First-principles data

Pb2SiC3 in P3m1, No. 156 by DFT (PBEsol) → density of states within about 0.4 eV of the Fermi level 0.156 states/eV per atom, highest zone-centre vibration of the computed cell 882.2 cm⁻¹